Computed values

| crystal | symmetry | system | method | result | experiment |
|---|---|---|---|---|---|
| rhombohedral GaSiS | No. 166 | - | r2SCAN+D4 | density 3.37 g/cm^3; energy relative to competing phases 25 meV per atom | - |
| wurtzite-stannite Cu2CdSiSe4 | - | - | r2SCAN | density 5.40 g/cm^3; energy relative to competing phases -2 meV per atom; cohesion energy 3.43 eV per atom | - |
| KPd2Se3 | P-3m1 | - | r2SCAN+rVV10 | density 5.39 g/cm^3; energy relative to competing phases 8 meV per atom; cohesion energy 3.64 eV per atom | - |
| orthorhombic Ca2PdO4 | No. 55 | - | r2SCAN | density 4.79 g/cm^3; energy relative to competing phases -3 meV per atom; cohesion energy 4.94 eV per atom | - |
| C49 HfSi2 | - | - | r2SCAN+D4 | density 8.09 g/cm^3; energy relative to competing phases -2 meV per atom; DOS at EF 0.20 per eV per atom | density = 8.02 g/cm³ |
| trigonal AlSi3C3N | No. 156 | no spin | r2SCAN | density 3.23 g/cm^3; cohesion energy 6.26 eV per atom | - |
| triclinic Ca8Cr3IrV4O24 | No. 2 | - | r2SCAN+U | density 4.86 g/cm^3 | - |
| orthorhombic K2CaHgBiAs | No. 26 | - | r2SCAN+rVV10 | density 5.62 g/cm^3; cohesion energy 2.39 eV per atom; DOS at EF 0.002 per eV per atom | - |